DFT results

Q: What does PBEsol on HSE06 geometries give for the complex formed by an aluminum dopant on an indium site and a zinc dopant on an indium site in bixbyite indium(III) oxide (charge 0, spin 1/2, on the In site with 6 O at a mean 2.18 Å and the In site with 6 O at a mean 2.19 Å, about C1 symmetry, nucleus: In with 6 O at 2.13 to 2.27 Å, 4.89 Å from the atom with the most spin) (remark: a lower, rearranged state exists; the isotropic part lacks core polarization)?
A: The isotropic hyperfine coupling constant a_iso for ¹¹⁵In is -33.3 MHz and the ¹¹⁵In anisotropic HF coupling A_aniso (A∥ = A_iso + 2A_aniso) is 1.67 MHz.